According to GW (G0W0@r2SCAN), CdCl2Cs2O6V2 in Cm, monoclinic has a computed band gap of 5.62 eV.

According to r2SCAN, In12Mn in Im-3, cubic has a mean atomic volume of 24.9 Å3/atom.

According to r2SCAN, Ge4Nb3Ti3 in Amm2, orthorhombic has a number of electrons in occupied 3d states per Ti atom of 3.0, an occupied Ti 3d band center relative to the Fermi level of -1.86 eV, a number of electrons in occupied 4d states per Nb atom of 4.3, an occupied Nb 4d band center relative to the Fermi level of -2.15 eV, a number of electrons in occupied 4s states per Ge atom of 1.3 and an occupied Ge 4s band center relative to the Fermi level of -9.58 eV.

At the r2SCAN level, ScGa6 in P4/nbm shows a worst-axis resistivity scaling figure of merit ρ0 × λ of 35.9 ×10⁻¹⁶ Ω m².

At the r2SCAN+U shifted to the HSE06 gap level, Ba3CoMn2O9 in C2/m shows a long-wavelength index of refraction of 2.32, a high-frequency dielectric constant of 5.36, a real refractive index (589 nm) of 2.44, a Δn(λ → ∞) of 0.171, a double refraction for 589 nm light of 0.215 and an Abbe number of 12.

At the r2SCAN+U level, Co4O12RaSr3 in P1, triclinic shows a magnitude of the spin contribution to the cobalt magnetic moment in the presence of SOC of 0.92 Bohr magnetons.

According to r2SCAN, Cu2Pd5 in C2/c, monoclinic has a Fermi-level density of states of 1.04 per eV per atom.

According to r2SCAN, AgGaSr2 in P4/mmm, tetragonal has an average Sr Bader charge of 1.28 e, an average Ag Bader charge of -1.20 e and an average Ga Bader charge of -1.36 e.

At the r2SCAN level, Ga5Sn4 in I4/mmm shows an interband contribution to ε2 at 0.5 eV of 87, an interband contribution to ε2 at 0.75 eV of 66, an interband contribution to ε2 at 1 eV of 47, an interband contribution to ε2 at 1.25 eV of 39, an interband contribution to ε2 at 1.5 eV of 38 and an interband contribution to ε2 at 2 eV of 24.

At the r2SCAN level, BaP3 in C2/m, monoclinic shows a C44 of 18.8 GPa, a C55 of 31.4 GPa, a C66 of 35.4 GPa, a C15 of -5.4 GPa, a C25 of 1.5 GPa and a C35 of 2.0 GPa.

At the r2SCAN+U level, CuF6MgSr in C2/c, monoclinic shows an avg. Bader vol. (Sr) of 17.6 Å3, an avg. Bader vol. (Cu) of 8.8 Å3, an avg. Bader vol. (Mg) of 4.4 Å3 and an avg. Bader vol. (F) of 15.6 Å3.

According to r2SCAN, B7MnSc3 in Cmcm, orthorhombic has a shear modulus of 193 GPa, a modulus of elasticity in tension of 435 GPa, a Poisson ratio (ν) of 0.13, a density of 4.09 g/cm³, a bulk modulus of 195 GPa and a universal elastic anisotropy index of 0.08.

According to r2SCAN, Tutton's salt K2Zn(SO4)2·6H2O has a B/G ratio of 2.40, a vl of 4.39 km s⁻¹, a transverse elastic wave velocity vt of 2.27 km s⁻¹, an average acoustic velocity of 2.54 km s⁻¹, a Debye temperature of 347 K and a glass limit of κ_lat of 1.0 W m⁻¹ K⁻¹.

According to r2SCAN, MnNa2S3 in C2/m, monoclinic has a formation energy per atom of -1.09 eV atom⁻¹.

At the r2SCAN level, Ca5Sr6 in Immm, orthorhombic shows a computed band gap of 0.00 eV.

At the HSE06 level, Am4O12Zr3 in P-1, triclinic shows a computed minimum direct band gap of 2.95 eV.

At the r2SCAN+U level, F6SrU in Fm-3m, cubic shows a number of electrons in occupied 6d states per U atom of 1.1, a centre of gravity of the occupied U 6d states with respect to the top of the valence band of -5.55 eV, a number of electrons in occupied 5f states per U atom of 2.6, a centre of gravity of the occupied U 5f states with respect to the top of the valence band of -1.27 eV, a number of electrons in occupied 2p states per F atom of 5.5 and a centre of gravity of the occupied F 2p states with respect to the top of the valence band of -4.89 eV.

At the r2SCAN level, MgMnS8Sc4 in R3m, rhombohedral shows a formation energy per atom of -1.91 eV atom⁻¹.

At the r2SCAN level, Pd3Pt12Zn in P4/mmm shows a C11 of 306 GPa, a C12 of 214 GPa, a C13 of 215 GPa, a C33 of 312 GPa, a C44 of 82.4 GPa and a C66 of 91.1 GPa.

According to r2SCAN, rhombohedral Th2Fe7 in R-3m has a formation energy per atom of 0.04 eV atom⁻¹.

At the r2SCAN level, Hf2ZrMn in Cmcm (remark: With all its spins parallel, the crystal lies 21 meV per spin above this order in r2SCAN, which is far less than in the model. So its spins don't follow the model, and none of these values can be relied on) shows an antiferromagnetic ordering temperature of 423 K, a mean-field critical temperature of 598 K, a Curie–Weiss temperature of 226 K, an energy span of the magnon dispersion of 178 meV and a speed of the fastest magnons of 34 km s⁻¹.

According to r2SCAN+U, Sr3NiGe2O8 in P-3m1 has a number of electrons in occupied 3d states per Ni atom of 8.2, a centre of gravity of the occupied Ni 3d states with respect to the top of the valence band of -2.31 eV, a number of electrons in occupied 4s states per Ge atom of 0.5, a centre of gravity of the occupied Ge 4s states with respect to the top of the valence band of -6.65 eV, a number of electrons in occupied 4p states per Ge atom of 1.0 and a centre of gravity of the occupied Ge 4p states with respect to the top of the valence band of -3.52 eV.

At the r2SCAN level, Al4NiPt3Sr2 in P-4m2, tetragonal shows a CIELAB lightness L* of 84, a colour parameter a* of -1, a CIELAB yellow-blue coordinate b* of 5 and a metric chroma C*ab of 5.

According to r2SCAN, CaCuGa2Pt in I-4m2, tetragonal has an absolute value of the nuclear quadrupole coupling constant of copper of 8.38 MHz, a Cu NQR frequency ν_NQR (highest line) of 4.19 MHz, a Ga-site Vzz of -3.54 ×10²¹ V/m², an EFG asymmetry parameter η at the Ga site of 0.45, an absolute value of the nuclear quadrupole coupling constant of gallium of 14.7 MHz and a Ga NQR frequency ν_NQR (highest line) of 7.57 MHz.

At the r2SCAN level, Li11P5Ti in Cm, monoclinic shows an avg. Bader vol. (Li) of 3.7 Å3, an avg. Bader vol. (Ti) of 11.5 Å3 and an avg. Bader vol. (P) of 41.8 Å3.

At the r2SCAN level, olivine-type GeMg2S4 shows a bulk modulus of 58 GPa.

At the r2SCAN level, MnRhTi2 in P4/mmm, tetragonal shows a volume-normalised absorption cross-section of a small spherical particle in water over 400–700 nm of 8.4 μm²/μm³ and a volume-normalised absorption cross-section of a small spherical particle in water over 700–1350 nm of 3.6 μm²/μm³.

At the r2SCAN+rVV10 level, WOBr4 (tungsten tetrabromide oxide) in I4/m, tetragonal shows an effective mass of conduction electrons within the a–b plane of 0.86 mₑ and a me* along c of 5.0 mₑ.

According to r2SCAN, RhTa5 in C2/m, monoclinic has a spectral width of the indefinite-permittivity range of 0.00 eV and an average interband ε₂ between 800 and 2500 nm of 49.

At the r2SCAN level, Au2Ca3Sb in P-3m1, trigonal shows a shear modulus of 21.5 GPa, a modulus of elasticity in tension of 55.6 GPa, a Poisson ratio (ν) of 0.29, a density of 6.87 g/cm³, a bulk modulus of 43.1 GPa and a universal elastic anisotropy index of 0.43.

At the r2SCAN+U level, hexagonal thulium orthoferrite in P6_3cm, hexagonal shows a C11 of 260 GPa, a C12 of 125 GPa, a C13 of 137 GPa, a C33 of 320 GPa and a C44 of 101 GPa.

At the r2SCAN+rVV10 level, CoRhTe4 in P2/m, monoclinic shows a number of electrons in occupied 5p states per Te atom of 4.1 and an occupied Te 5p band center relative to the Fermi level of -3.32 eV.